| crystal | system | method | remark | electronic reaction energy [eV] | reaction free energy with each gas at 1 bar (200 °C) [eV] | reaction free energy with each gas at 1 bar (300 °C) [eV] | reaction free energy with each gas at 1 bar (400 °C) [eV] |
|---|---|---|---|---|---|---|---|
| reaction Cu(P(CH3)3)(acac)(g) + 7/2 O3(g) → Cu(s) + CH3C(O)CHCO(g) + P(CH3)3(g) + CO2(g) + 7/2 O2(g) + 3/2 H2O(g) | acac: acetylacetonate | optB88-vdW//rev-vdW-DF2 | this method missed its lab check, putting depositions too far uphill | -10.56 | -13.14 | -13.66 | -14.17 |
| reaction WO2Cl2(g) + 3/2 HCHO(g) → W(s) + 3/2 CO2(g) + 2 HCl(g) + 1/2 H2O(g) | - | rev-vdW-DF2 | this method missed its lab check, putting depositions too far uphill | 0.25 | -0.56 | -0.72 | -0.87 |
| reaction 11/3 AlH3(N(CH3)3)(g) + 1/2 [NiCl2]2(g) → NiAl3(s) + 2/3 AlCl3(g) + 11/3 N(CH3)3(g) + 11/2 H2(g) | - | optB88-vdW//rev-vdW-DF2 | this method missed its lab check, putting depositions too far uphill | -3.83 | -7.06 | -7.69 | -8.32 |
| reaction MoF5(g) + 17/12 Si3H8(g) → MoSi2(s) + 1/4 SiF4(g) + 2 SiF2(g) + 17/3 H2(g) | - | r²SCAN+rVV10//rev-vdW-DF2 | this method missed its lab check, putting depositions too far uphill | -4.35 | -7.37 | -7.93 | -8.49 |
| reaction Ru(acac)2(CO)2(g) + 2 BH3(g) → Ru(s) + 2 BH2OC(CH3)(CHC(CH3)(O))(g) + 1/3 CHCCHCO(g) + 2/3 HCHO(g) + 1/2 O2(g) | acac: acetylacetonate | RPBE//rev-vdW-DF2 | this method missed its lab check, putting depositions too far uphill | -0.30 | -0.56 | -0.63 | -0.71 |
| reaction Co(CH2CHCH2)(CO)3(g) + 1/2 CH3CH(CH3)OH(g) → Co(s) + 1/2 CH3C(CH3)O(g) + 3/2 CH2CCH2(g) + 3/2 CO2(g) | - | RPBE//rev-vdW-DF2 | this method missed its lab check, putting depositions too far uphill | 0.97 | -0.50 | -0.77 | -1.04 |
| reaction Ni(iPr-dad)2(g) + 12 H2O2(g) → Ni(s) + 12 CO2(g) + 4 HCN(g) + 26 H2(g) | iPr-dad: 1,4-diisopropyl-1,4-diazabutadiene | rev-vdW-DF2 | this method missed its lab check, putting depositions too far uphill | -20.39 | -43.35 | -47.00 | -50.69 |
| the reaction 3/2 [Cu(Me-amd)]2(g) + 3 [Al(CH3)2Cl]2(g) → Cu3Al(s) + 3 Al(Me-amd)Cl2(g) + 2 Al(CH3)3(g) + 6 CH3(g) | Me-amd: N,N'-dimethylacetamidinate | RPBE//rev-vdW-DF2 | this method missed its lab check, putting depositions too far uphill | 6.97 | 1.25 | 0.19 | -0.84 |
| reaction Ni(iPr-amd)2(g) + AlH(CH3)2(g) → NiAl(s) + HiPr-amd(g) + CH3CHCH2(g) + CH3CCH(g) + CH3CN(g) + HCN(g) + 5/2 H2(g) + CH4(g) | HiPr-amd: N,N'-diisopropylacetamidine, iPr-amd: N,N'-diisopropylacetamidinate | r²SCAN+rVV10//rev-vdW-DF2 | this method missed its lab check, putting depositions too far uphill | 3.36 | -1.92 | -2.87 | -3.82 |
| the reaction HfCl4(g) + SiCl4(g) + 4 H2(g) → HfSi(s) + 8 HCl(g) | - | RPBE//rev-vdW-DF2 | this method missed its lab check, putting depositions too far uphill | 6.73 | 5.30 | 5.00 | 4.70 |
| reaction Ir(CH2CHCHCH2)Cp(g) → Ir(s) + 9/2 C2H2(g) + H2(g) | - | r²SCAN+rVV10//rev-vdW-DF2 | this method missed its lab check, putting depositions too far uphill | 9.44 | 5.39 | 4.66 | 3.93 |
| formation of solid Mo5Si3 via 5 Mo(C6H6)2(g) + Si3H8(g) → Mo5Si3(s) + 10 C6H6(g) + 4 H2(g) | - | rev-vdW-DF2 | this method missed its lab check, putting depositions too far uphill | -11.18 | -16.45 | -17.52 | -18.58 |
| reaction 1/2 [ScCl3]2(g) + 5/4 SiH3Cl(g) → ScSi(s) + 1/4 SiHCl3(g) + 7/2 HCl(g) | - | r²SCAN+rVV10//rev-vdW-DF2 | this method missed its lab check, putting depositions too far uphill | 3.98 | 2.88 | 2.66 | 2.44 |
| reaction Ru(EtCp)2(g) + Al(C2H5)3(g) → RuAl(s) + 11/6 EtCpH(g) + 7/2 C2H4(g) + 1/6 CH4(g) | EtCpH: 1-ethylcyclopentadiene | rev-vdW-DF2 | this method missed its lab check, putting depositions too far uphill | 1.48 | -1.28 | -1.81 | -2.32 |
| reaction 5 Ti(CH3)2Cp2(g) + 3/2 Si3H8(g) → Ti5Si3(s) + 10 CpH(g) + 5 C2H4(g) + 3 H2(g) + 3/2 SiH4(g) | - | RPBE//rev-vdW-DF2 | this method missed its lab check, putting depositions too far uphill | 4.16 | -5.33 | -7.15 | -8.93 |
| the reaction 76/5 Ti5Si3(s) + Ti(CH3)2Cp2(g) → 57/5 Ti5Si4(s) + 8 TiH2(s) + 12 TiC(s) | - | r²SCAN+rVV10//rev-vdW-DF2 | this method missed its lab check, putting depositions too far uphill | -23.09 | -21.93 | -21.42 | -20.89 |